VReTe2O12 [P2_1, no. 4] by r2SCAN+rVV10 → volume 12.5 Å³ per atom